Calculated properties

Within PBEsol, BaSrHf2O6 (P4/mmm) is found to have a calculated E<sub>g</sub> of 3.62 eV.
Within SevenNet-0 (machine-learned potential), NiSe (nickel(II) selenide) (No. 216) (remark: doubtful: it includes the strain energy of another functional's geometry) is found to have a ΔE (vs. P4/nmm phase) of -63.41 meV per atom.